DFT results

KBaBi (F-43m)
functional: r2SCAN
G_Hill: 9.34 GPa
aggregate Young's modulus Y (VRH): 24.00 GPa
elastic modulus C11: 33.55 GPa
elastic modulus C12: 11.19 GPa
elastic modulus C44: 8.28 GPa

Hg2Mg4SeTe5 (Cm)
functional: MACE-MPA-0 (machine-learned potential)
G_Hill: 13.44 GPa
aggregate Young's modulus Y (VRH): 35.68 GPa
ν_VRH: 0.328
longitudinal wave speed cL in a polycrystal: 3.264 km s⁻¹
transverse elastic wave velocity in the polycrystal: 1.653 km s⁻¹
elastic-constant Debye temperature TD: 169.9 K